{"compound": "CoCp2 adsorbed on Co/Si-terminated CoSi(100) precovered with 6.4 Cl per nm²", "system": "surface cell area 1.56 nm²", "method": "r2SCAN+rVV10//rev-vdW-DF2", "remark": "the same calculation in rev-vdW-DF2 missed its lab check on clean surfaces; includes a transfer of charge that depends on the cell, and is probably overstated; the energy of spin polarization is rev-vdW-DF2's; the slab's lower magnetic state isn't used; it binds differently on the clean surface", "ΔE_ads relative to the clean surface (positive = weaker adsorption) [eV]": -0.97}
{"compound": "Al(C2H5)3 adsorbed on Al-terminated RuAl(100) precovered with 11.2 F per nm²", "system": "1.07 nm² cell", "method": "r2SCAN+rVV10//rev-vdW-DF2", "remark": "the same calculation in rev-vdW-DF2 missed its lab check on clean surfaces; the layer rearranges into a higher form than its reference, and a lower one may exist; it may split as it lands; it binds differently on the clean surface", "ΔE_ads relative to the clean surface (positive = weaker adsorption) [eV]": 0.31}
{"compound": "MoCp2Cl2 adsorbed on Mo(110) precovered with 9.1 O per nm²", "system": "1.75 nm² cell", "method": "r2SCAN+rVV10//rev-vdW-DF2", "remark": "the same calculation in rev-vdW-DF2 missed its lab check on clean surfaces; an adsorbed state may be short-lived; it may split as it lands; it binds differently on the clean surface", "ΔE_ads relative to the clean surface (positive = weaker adsorption) [eV]": 0.74}
{"compound": "Rh(EtCp)(chd) adsorbed on Rh(111) precovered with 5.7 NH per nm²", "system": "1.57 nm² cell, chd: 1,3-cyclohexadiene", "method": "RPBE//rev-vdW-DF2", "remark": "the same calculation in rev-vdW-DF2 missed its lab check on clean surfaces; it binds differently on the clean surface", "ΔE_ads relative to the clean surface (positive = weaker adsorption) [eV]": -0.12}
{"compound": "atomic O adsorbed on Ru(10-15) precovered with 1.8 (Cp) per nm²", "system": "1.69 nm² cell", "method": "r2SCAN+rVV10//rev-vdW-DF2", "remark": "the same calculation in rev-vdW-DF2 missed its lab check on clean surfaces; the clean surface's cell may differ in width", "ΔE_ads relative to the clean surface (positive = weaker adsorption) [eV]": -0.13}
{"compound": "Si2H6 adsorbed at 2.4 (CH3)3CN nm⁻² precoverage on the Si-terminated tetragonal MoSi2(112) surface", "system": "surface cell area 1.65 nm²", "method": "RPBE//rev-vdW-DF2", "remark": "the same calculation in rev-vdW-DF2 missed its lab check on clean surfaces; the clean surface's cell may differ in width", "ΔE_ads relative to the clean surface (positive = weaker adsorption) [eV]": 0.02}
{"compound": "SiH3N(CH3)2/NiSi(111) (Ni/Si termination, acac precoverage 1.9 × 10¹⁴ cm⁻²)", "system": "1.54 nm² cell, acac: acetylacetonate", "method": "optB88-vdW//rev-vdW-DF2", "remark": "the same calculation in rev-vdW-DF2 missed its lab check on clean surfaces; an adsorbed state may be short-lived; it may split as it lands; the clean surface's cell may differ in width; it binds differently on the clean surface", "ΔE_ads relative to the clean surface (positive = weaker adsorption) [eV]": 0.61}
{"compound": "ScCp3 adsorbed on Al/Sc-terminated Al3Sc(111) precovered with 10.3 Sc per nm²", "system": "2.03 nm² cell", "method": "optB88-vdW//rev-vdW-DF2", "remark": "the same calculation in rev-vdW-DF2 missed its lab check on clean surfaces; an adsorbed state may be short-lived; it may split as it lands; it binds differently on the clean surface", "ΔE_ads relative to the clean surface (positive = weaker adsorption) [eV]": -2.53}
{"compound": "atomic O coadsorbed with Cp on Ir(211) (Cp preadsorbed at 1.6 per nm²)", "system": "surface cell area 1.82 nm²", "method": "RPBE//rev-vdW-DF2", "remark": "the same calculation in rev-vdW-DF2 missed its lab check on clean surfaces; the clean surface's cell may differ in width", "ΔE_ads relative to the clean surface (positive = weaker adsorption) [eV]": 0.03}
{"compound": "SiH3SiH2 adsorbed at 5.7 Cl nm⁻² precoverage on the Ni-terminated δ-Ni2Si(100) surface (axes b<a<c)", "system": "surface cell area 1.05 nm²", "method": "optB88-vdW//rev-vdW-DF2", "remark": "the same calculation in rev-vdW-DF2 missed its lab check on clean surfaces; the layer rearranges into a higher form than its reference, and a lower one may exist; an adsorbate has partly split; a bond is so stretched that an adsorbate may be little more than its pieces", "ΔE_ads relative to the clean surface (positive = weaker adsorption) [eV]": 1.05}
{"compound": "NbBr5 on the N(CH3)2-modified NbSi2(10-12) slab (silicon termination, initial N(CH3)2 surface density 3.3 per nm²)", "system": "surface cell area 1.53 nm²", "method": "RPBE//rev-vdW-DF2", "remark": "the same calculation in rev-vdW-DF2 missed its lab check on clean surfaces; the layer rearranges into a higher form than its reference, and a lower one may exist; it may split as it lands; an adsorbed state may be short-lived; the search may have missed a lower arrangement of the layer", "ΔE_ads relative to the clean surface (positive = weaker adsorption) [eV]": 2.22}
{"compound": "SiH3CH3 adsorbate on the silicon-terminated (110) face of Mo3Si already covered by 17.7 additional silicon atoms per square nanometer", "system": "surface cell area 1.35 nm²", "method": "RPBE//rev-vdW-DF2", "remark": "the same calculation in rev-vdW-DF2 missed its lab check on clean surfaces; the search may have missed a lower arrangement of the layer; it binds differently on the clean surface", "ΔE_ads relative to the clean surface (positive = weaker adsorption) [eV]": 0.97}
{"compound": "Cu(hfac)(vtms) adsorbed on Al-terminated θ-CuAl2(001) precovered with 13.7 H per nm²", "system": "1.83 nm² cell, hfac: hexafluoroacetylacetonate, vtms: vinyltrimethylsilane, SiC5H12", "method": "rev-vdW-DF2", "remark": "this method missed its lab check on clean surfaces; the surface itself rearranges; the layer rearranges into a higher form than its reference, and a lower one may exist; it may split as it lands; may include a further rebuilding of the surface; it binds differently on the clean surface", "ΔE_ads relative to the clean surface (positive = weaker adsorption) [eV]": 0.67}